First-principles data

Formula; Space group; Case; observed; Theory; Result
trigonal K2BaTe2; P-3m1; compare: mixture; -; RPBE; "V_RPBE 47.03 Å3/atom; RPBE formation energy -1.297 eV per atom"
tetragonal vanadium tetrafluoride (VF4); I4/mmm; -; VF4 (hexagonal): density = 3150 kg/m³; r2SCAN+U+rVV10; "theoretical density 3.60 g/cc; decomposition energy (negative if stable) -35 meV atom⁻¹"
hexagonal CaIn2; P63/mmc; -; -; r²SCAN; "theoretical density 5.52 g/cc; decomposition energy (negative if stable) -119 meV atom⁻¹; cohesive energy Ec 2.89 eV per atom; Fermi-level density of states 0.12 per eV per atom"
cubic TiNb2Al; Fm-3m; -; -; r²SCAN; "maximum local magnetic moment 0.90 μB; saturation magnetisation μ_0M_s 0.29 T; unsigned degree of spin polarisation at EF 18 %; energy gain of the FM state over the most stable alternative spin configuration 20 meV per magnetic atom"
triclinic CrP2O7; P-1; -; -; r2SCAN+U; "theoretical density 3.07 g/cc; decomposition energy (negative if stable) 38 meV atom⁻¹"
monoclinic PbGeO4; P2/c; -; -; HSE; theoretical lowest direct bandgap 1.68 eV
Ag5S3; P-43m; -; -; r2SCAN+rVV10; heat of formation 0.11 eV per atom
cubic RbBaAs; F-43m; -; -; r²SCAN; volume per atom 42.0 Å3/atom
rhombohedral K4CdAsP; R3m; -; -; r²SCAN; total magnetic moment per atom 0.00 μ_B/atom
rhombohedral InRhF6; R-3; -; -; derived from VASP (r2SCAN) and from the RPA on formation and cohesion (on r2SCAN's orbitals); shift in formation energy E_f on going from DFT to RPA 0.16 eV per atom
LaGa3O6; C2/c; -; -; r²SCAN; heat of formation -2.51 eV per atom
Cu3ZrO4; Pm-3m; -; -; r²SCAN; "theoretical density 7.00 g/cc; decomposition energy (negative if stable) 361 meV atom⁻¹; cohesive energy Ec 5.02 eV per atom; Fermi-level density of states 0.33 per eV per atom"
tetragonal Cr3S4; I41/amd; -; -; r2SCAN+U; theoretical Eg 0.00 eV
monoclinic Y4MnFe3O12; P21/c; -; -; r²SCAN; B0 186 GPa
CuGa2RhS5; Pc; -; -; r2SCAN+rVV10; total magnetic moment per atom 0.00 μ_B/atom
monoclinic CaRu2O5; P21/c; -; -; r²SCAN; heat of formation -1.69 eV per atom